Simulation summary

- InAl2P3 in I-4m2, biaxial ε_∥ = -1%, (001) plane: MS-B86bl cell volume per atom 22.2 A^3/atom